First-principles data

With r2SCAN+rVV10, we obtain for a slab model of the orthorhombic Pca21 Hf<sub>0.5</sub>Zr<sub>0.5</sub>O<sub>2</sub> (101) surface (free-standing, 4 cation layers) (polar axis c, Hf and Zr in alternate planes, with 1 × (OH⁻ added on the positive face and H⁺ added on the negative face) per 37 Å² cell) (remark: not checked against measurements) a deviation of the cation interplanar spacing d_1,2 from its bulk value (planes indexed from the surface with positive polarization charge) of -12.2 %, a deviation of the cation interplanar spacing d_2,3 from its bulk value (planes indexed from the surface with positive polarization charge) of 8.7 % and a deviation of the cation interplanar spacing d_3,4 from its bulk value (planes indexed from the surface with positive polarization charge) of -14.0 %. Calculations on a slab model of the orthorhombic Pca21 HfO<sub>2</sub> (101) surface (free-standing, 8 cation layers) (polar axis c, with 3 × (O replaced by NH) on each face per 36 Å² cell) with r2SCAN+rVV10 (remark: not checked against measurements; it may have no barrier to the lower form; only metastable) yield a deviation of the cation interplanar spacing d_1,2 from its bulk value (planes indexed from the surface with positive polarization charge) of -16.7 %, a deviation of the cation interplanar spacing d_2,3 from its bulk value (planes indexed from the surface with positive polarization charge) of 4.5 %, a deviation of the cation interplanar spacing d_3,4 from its bulk value (planes indexed from the surface with positive polarization charge) of 5.1 %, a deviation of the cation interplanar spacing d_4,5 from its bulk value (planes indexed from the surface with positive polarization charge) of 1.6 %, a deviation of the cation interplanar spacing d_5,6 from its bulk value (planes indexed from the surface with positive polarization charge) of 2.1 % and a deviation of the cation interplanar spacing d_6,7 from its bulk value (planes indexed from the surface with positive polarization charge) of 6.6 %. Calculations on a free-standing (100) film of 4 cation layers cut from cubic (Fm-3m) ZrO2 (bare) with r2SCAN+rVV10 (remark: this method missed its lab check; the film left that phase as it relaxed, and what it became depends on the search) yield an expansion (+) or contraction (−) of the 1–2 cation layer spacing relative to bulk (numbering starts at the outermost layer, both faces averaged) of 4.4 % and an expansion (+) or contraction (−) of the 2–3 cation layer spacing relative to bulk (numbering starts at the outermost layer, both faces averaged) of 4.0 %.